Calculations on the (0001) surface of hcp Y in P63/mmc (8.4 Å film) with WC yield a density of states within about 0.2 eV of the Fermi level of 2.178 states/eV per atom.

Calculations on a substitutional Si atom (Si_{P}) in a sheet of P (site fraction 1/32) with DFT-LDA yield a net spin moment of the cell of 1 μB and a largest spin moment on one atom of 0.561 μB.

Calculations on a 2D slab of Sn2S3Se in Cm (2-layer stack) with PBE+D3(BJ) yield a hole mass (harmonic mean over directions) of 0.435 m_e.

Calculations on the (100) surface plane of PtIrSi2 in Pmn21 (3.5 Å thick film) with GGA-PBE (remark: doubtful: it includes the strain energy of another functional's geometry) yield a surface energy of 1.5 J/m2.

Calculations on HfGeZrTiO8 in P2 with MACE-MPA-0 (machine-learned potential) yield a bulk modulus of 168 GPa.

With r2SCAN+D4, we obtain for a (001)-oriented film of SrH2 (about 14 Å thick, with bromine in place of the outermost hydrogen) a computed band gap of 3.8 eV.

With GGA-PBEsol, we obtain for the (10-10) surface plane of AlGaCu2O4 in P-3m1 (7.6 Å thick film) an ionization potential of 5.0 eV.

With GGA-PBEsol, we obtain for AlInN2 in Pmn21 a highest zone-centre vibration of the computed cell of 720.5 cm⁻¹.

With GGA-PBEsol, we obtain for Al2Ga2InP5 in R3m a lattice constant a of 3.913 Å, a lattice constant c of 48.08 Å, a density of 3.618 g/cm³, a mean distance to the nearest neighbour of 2.374 Å and a shortest distance between two atoms of 2.351 Å.

With PW91, we obtain for the (11-20) surface plane of HfSiC2 in P3m1 (6.7 Å thick film) (remark: doubtful: it includes the strain energy of another functional's geometry) a surface energy of 1.4 J/m2.

With GGA-PBE, we obtain for Mg3BeO4 in Cm a computed band gap of 3.7 eV.

Calculations on the (100) surface of ZrTiGe2Si2 in C2 (8.7 Å film) with r²SCAN yield a density of states within about 0.2 eV of the Fermi level of 0.416 states/eV per atom.